Simulation summary

CuSc2ZrO (P4/mmm, no. 123) by DFT-LDA → electronic DOS in a window of about ±0.2 eV centered on the Fermi energy 0.605 states/eV per atom, isotropic shear modulus μ (Hill approximation) 79.08 GPa, aggregate Young's modulus Y (VRH) 199.2 GPa, stiffness matrix element C11 263.3 GPa, stiffness matrix element C12 68.48 GPa, stiffness matrix element C13 67.14 GPa
LaPtGa (P63/mmc, no. 194) by LDA (VWN) → electronic DOS in a window of about ±0.2 eV centered on the Fermi energy 0.754 states/eV per atom
HfTe2 (P63mc, no. 186), at 6 GPa by rev-vdW-DF2 → electronic DOS in a window of about ±0.2 eV centered on the Fermi energy 0.279 states/eV per atom
Cu4SnSb (P4/mmm, no. 123) by MS-PBEl → electronic DOS in a window of about ±0.2 eV centered on the Fermi energy 0.333 states/eV per atom
BaMgAl (I4/mmm, no. 139) by DFT-LDA → electronic DOS in a window of about ±0.2 eV centered on the Fermi energy 0.729 states/eV per atom
PbSi4C (Imm2, no. 44), -1.2% uniaxial strain along [010] by r²SCAN → electronic DOS in a window of about ±0.2 eV centered on the Fermi energy 0.244 states/eV per atom, E_strained − E_unstrained 1.156 meV per atom, uniaxial normal stress (compression negative) -1.660 GPa
Zr6FeIn2 (P-62m, no. 189) by DFT-LDA → electronic DOS in a window of about ±0.2 eV centered on the Fermi energy 1.240 states/eV per atom
PtPdAgGa (P4mm, no. 99) by r²SCAN → electronic DOS in a window of about ±0.2 eV centered on the Fermi energy 0.259 states/eV per atom, ⟨v_F⟩ 9.491 10⁵ m/s, Drude ħω_p (rms average over x, y and z) 6.784 eV, intraband plasma energy for polarisation parallel to the basal plane 6.363 eV, c-axis unscreened plasma energy 7.555 eV, directionally averaged resistivity–mean free path product 11.55 10⁻¹⁶ Ω m²
WCu4 (I4/m) by r²SCAN → electronic DOS in a window of about ±0.2 eV centered on the Fermi energy 0.641 states/eV per atom, Drude ħω_p (rms average over x, y and z) 3.279 eV, intraband plasma energy for polarisation parallel to the basal plane 3.253 eV, c-axis unscreened plasma energy 3.329 eV, directionally averaged resistivity–mean free path product 14.09 10⁻¹⁶ Ω m², basal-plane resistivity scaling figure of merit (ρ_0λ) 14.34 10⁻¹⁶ Ω m²
In4NAs3 (Amm2, no. 38), on the lattice of In4NP3 by HSE12+SOC → electronic DOS in a window of about ±0.2 eV centered on the Fermi energy 0.050 states/eV per atom
WMoIrCo (Pmmm), +2.4% biaxial strain in the (001) plane by HISS → electronic DOS in a window of about ±0.2 eV centered on the Fermi energy 0.348 states/eV per atom, ⟨v_F⟩ 8.192 10⁵ m/s, E_strained − E_unstrained 30.23 meV per atom, mean in-plane normal stress in the tension-positive convention 14.59 GPa
LaNiGe (P4/nmm), on the lattice of LaRuGe by vdW-DF3-opt1 → electronic DOS in a window of about ±0.2 eV centered on the Fermi energy 0.826 states/eV per atom
LaYCu2Si2 (P-3m1, no. 164) by r2SCAN+D3(BJ)+SOC → electronic DOS in a window of about ±0.2 eV centered on the Fermi energy 0.316 states/eV per atom
B11 TiAg by BEEF-vdW → electronic DOS in a window of about ±0.2 eV centered on the Fermi energy 0.559 states/eV per atom, ⟨v_F⟩ 3.593 10⁵ m/s
ZrTiSnSe6 (P3m1), +1.5% uniaxial strain along [0001], other dimensions held by DFT-LDA → electronic DOS in a window of about ±0.2 eV centered on the Fermi energy 0.125 states/eV per atom
Pt2AgAu (P2/m), +2% biaxial strain in the (001) plane by rev-vdW-DF2 → electronic DOS in a window of about ±0.2 eV centered on the Fermi energy 0.584 states/eV per atom, ⟨v_F⟩ 5.287 10⁵ m/s, mean in-plane normal stress in the tension-positive convention 5.556 GPa